Computed values

Task: estimate the hybrid DFT (HSE06) result for NbScB₃(001) (space group Cmcm, #63) (thickness t = 7.8 Å).
Answer: density of states within about 0.2 eV of the Fermi energy 0.331 states/eV per atom

Task: estimate the vdW-DF3-opt1 result for Pd₄LaCaGe₂(11-20) (space group P-6m2, #187) (thickness t = 10.9 Å).
Answer: density of states within about 0.2 eV of the Fermi energy 0.664 states/eV per atom